Computed values

| Crystal | Symmetry | System | Functional | Result |
|---|---|---|---|---|
| ThSb2 | P4/nmm | (100) surface, 4.4 Å film | GGA-PBEsol | calculated electronic band gap 0.00 eV |
| wurtzite HgSe | P63mc | (11-20) surface, 6.5 Å film | PET-OMAD-S (machine-learned potential) | specific surface energy 0.17 J m-2 |
| BiPb (001) | Fm-3m | 9.6 Å thin film | PET-OMAD-S (machine-learned potential) | specific surface energy 0.30 J m-2 |
| MgZn2S2Se | P3m1 | neutral Se-on-S antisite (next to 3 Mg and 1 Zn), 24-atom cell, from the pure elements | MACE-MPA-0 (machine-learned potential) | defect formation enthalpy ΔH_f 0.42 eV |
| WNbSi4 | C2/m | - | GGA-PBE | density of states within about 0.4 eV of the Fermi energy 0.269 states/eV per atom |
| Na3AgLi4Se4 | P-43m | - | GGA-PBE | D_calc 3.253 g/cm³; ⟨d_NN⟩ 2.771 Å; a-axis length 6.429 Å; average nearest-neighbor distance around Na (CN = 4) 2.796 Å; average nearest-neighbor distance around Ag (CN = 4) 2.747 Å |
| B2 CdSr | - | K at the Sr position, 1 out of 16 | r²SCAN | density of states within about 0.4 eV of the Fermi energy 0.721 states/eV per atom |
| PbGeAs2 | Cm | sheet, 2 layers | HSEsol | EA 4.50 eV |
| Ni6Fe (100) | C2/m | 8.2 Å thin film | GGA-PBE | work function φ 4.71 eV |
| GeSi5 | Cm | neutral Ge-on-Si antisite (site 5 of 10), supercell of 36 atoms | GGA-PBEsol | calculated largest energy gap near the Fermi level 0.307 eV; calculated energy gap between occupied and unoccupied states 0.307 eV |
| MoWC2 (10-10) | P-3m1 | 5.1 Å thin film | GGA-PBE | density of states within about 0.2 eV of the Fermi energy 0.721 states/eV per atom |
| hexagonal LiIO3 (10-10) | - | 9.4 Å thin film | GGA-PBEsol | ⟨d_NN⟩ 1.862 Å; vertical distance between the film's topmost and bottommost nuclei 9.582 Å; minimum interatomic distance 1.805 Å |